First-principles data

We ran r2SCAN on MgZrNi in P-62m and found that its volume is 17.2 Å³/atom.
When a (111) slab of Cr2Pt6B (~14 Å thick, indexed on the ordered crystal's axes, outermost Cr replaced by V) is calculated with HSE12, the density of states within about 0.2 eV of the Fermi level is 0.255 states/eV per atom, the spin polarisation near the Fermi level is -3.26 % and the largest spin moment on one atom is 3.639 μB.
When an iron substitutional on nickel in Ni4Cu5 in I4/mmm (1-in-12 replacement) is calculated with PBEsol+DMFT, the largest lasting moment of a d shell in the paramagnet is 2.453 μB and the largest instantaneous moment of a d shell is 2.658 μB.
We ran r2SCAN on HfZrBi in I4mm and found that its density of states within about 0.4 eV of the Fermi level is 0.691 states/eV per atom.
When a cadmium substitutional on magnesium (14-fold site) in Mg3Ag4Al in I4/mmm (1-in-15 replacement) is calculated with PBEsol, the substitution energy is 0.30 eV.
We ran HSE06 on a vanadium substitutional on tantalum in A15 Ta3Au in Pm-3n (1-in-24 replacement) and found that its substitution energy is -0.54 eV.
We ran PET-OMAD-S (machine-learned potential) on Na4Lu4SeS7 in R3m and found that its shear modulus (Hill average) is 29.51 GPa, its Young's modulus (Hill average) is 74.10 GPa, its highest zone-centre vibration of the computed cell is 260.8 cm⁻¹, its energy of mixing from NaLuSe2 and NaLuS2 in the R-3m structure is 0.945 meV/atom, its Poisson's ratio (Hill average) is 0.256 and its longitudinal speed of sound in a polycrystal is 4.131 km/s.
When Hf2VPtSe6Te2 in Pm is calculated with r²SCAN+D3(BJ), the density of states within about 0.4 eV of the Fermi level is 0.331 states/eV per atom, the spin polarisation near the Fermi level is 48.53 %, the largest spin moment on one atom is 1.680 μB and the energy of mixing from HfPtSe3Te and HfVSe3Te in the Pm structure is 1.884 meV/atom.